Computed values

Ta4Nb3WIr2 (space group Amm2) by r2SCAN+rVV10+SOC (remark: doubtful: it includes the strain energy of another functional's geometry) => alloy formation enthalpy from the I4/mmm parent compounds Ta2W2Ir and Ta2Nb2Ir -16.88 meV/atom